Simulation summary

We ran r2SCAN meta-GGA on YMg3N3 (space group P63/mmc) and found that its calculated density is 3.68 g/cm3, its energy above the convex hull of competing phases is 51 meV per atom and its E_coh is 4.54 eV per atom.
We ran r2SCAN+U on Ag3CoCl8 (space group R-3) and found that its formation energy per atom is -0.63 eV per atom.
When CrVMo2O6 (space group R-3) is calculated with r2SCAN+U, the calculated density is 5.94 g/cm3 and the energy above the convex hull of competing phases is 0 meV per atom.
When BaMg2F6 (space group P4/mmm) is calculated with r2SCAN meta-GGA, the net spin moment is 0.00 μ_B/atom.
When La2Pd2BiSb (space group P3m1) is calculated with r2SCAN meta-GGA, the formation energy per atom is -1.15 eV per atom.
As measured, CsCl (Pm-3m) has a band gap of 8.3 eV. When CsCl (space group Amm2) is calculated with HSE06 hybrid DFT, the theoretical minimum direct energy gap is 6.26 eV.
We ran r2SCAN+U on Cs2NiAuO4 (space group C2/m) and found that its mean atomic volume is 23.4 Å³ per atom.
When AuAsF6 (space group R-3m) is calculated with r2SCAN meta-GGA, the mean atomic volume is 13.0 Å³ per atom.
When Rh5Be4Ge (space group C2/m) is calculated with r2SCAN meta-GGA, the formation energy per atom is -0.67 eV per atom.
When Pd2S3Cl (space group C2/m) is calculated with HSE06 hybrid DFT, the theoretical VBM–CBM gap is 1.13 eV.
We ran r2SCAN meta-GGA on Rb2FeO2 (space group I4/mmm) (remark: the magnetic order is undecided) and found that its net spin moment is 0.00 μ_B/atom.
When NaEuTi2O6 (space group Cm) is calculated with DFT (PBEsol), the f → unoccupied band transition energy within Hubbard-I is 8.0 eV.
When HgSnF6 (space group R-3) is calculated with optB86b-vdW, the net spin moment is 0.00 μ_B/atom.
We ran r2SCAN+U on Ba2MnTcO6 (space group Fm-3m) and found that its theoretical VBM–CBM gap is 0.00 eV.
We ran r2SCAN+U on CsMoO(P2O7) (space group P21/c) (remark: the magnetic order is undecided) and found that its net spin moment is 0.08 μ_B/atom.
We ran DFT (PBE) on K2PtP2 (space group Cmcm) and found that its theoretical minimum direct energy gap is 0.68 eV.
When Yb2VO4 (space group P21/c) is calculated with r2SCAN+U, the formation energy per atom is -3.19 eV per atom.
We ran r2SCAN meta-GGA on AgBiO2 (space group C2/c) and found that its net spin moment is 0.00 μ_B/atom.
We ran r2SCAN meta-GGA on KTlO2 (space group R-3m) and found that its net spin moment is 0.00 μ_B/atom.
We ran r2SCAN meta-GGA on Li2C2O4 (space group P1) and found that its net spin moment is 0.00 μ_B/atom.
We ran r2SCAN meta-GGA on NaLi2Pb (space group Fm-3m) and found that its mean atomic volume is 21.3 Å³ per atom.
We ran HSE06 hybrid DFT on K2Ta3I9 (space group C2/m) and found that its theoretical VBM–CBM gap is 1.62 eV.
When Nb6Si2B (space group P-62m) is calculated with r2SCAN meta-GGA, the net spin moment is 0.00 μ_B/atom.
We ran r2SCANh on TlBa2NbO6 (space group Fm-3m) and found that its net spin moment is 0.00 μ_B/atom.
As measured, VO2 (P21/c) has a density of 4.65 g/cm³. As measured, VO2 (P21/c) has a cohesive energy of 5.96 eV per atom (heats of formation). When VO2 (space group Pnma) is calculated with DFT (PBE), the calculated density is 5.07 g/cm3, the energy above the convex hull of competing phases is 175 meV per atom, the E_coh is 6.07 eV per atom and the DOS at EF is 0.28 per eV per atom.
We ran DD-RSH-CAM with spin-orbit coupling on BiMg2AlSe5 (space group P3m1) and found that its theoretical VBM–CBM gap is 1.57 eV.
We ran r2SCAN+rVV10 on CsSiBr3 (space group Pmn21) and found that its net spin moment is 0.00 μ_B/atom.
When TmTa3O6 (space group P-62m) is calculated with DFT (PBE), the mean atomic volume is 12.7 Å³ per atom.
When KYb(CO3)2 (space group C2/c) is calculated with r2SCAN meta-GGA, the calculated density is 4.35 g/cm3, the energy above the convex hull of competing phases is -103 meV per atom and the E_coh is 5.71 eV per atom.
When AgCoCrF7 (space group Cc) is calculated with r2SCAN+rVV10, the formation energy per atom is -2.37 eV per atom.
When SrAgAs (space group P63/mmc) is calculated with DFT (PBE), the formation energy per atom is -0.80 eV per atom.
When LiCa10Al (space group I4/mmm) is calculated with r2SCAN meta-GGA, the calculated density is 1.59 g/cm3, the energy above the convex hull of competing phases is 18 meV per atom, the E_coh is 2.21 eV per atom and the DOS at EF is 1.04 per eV per atom.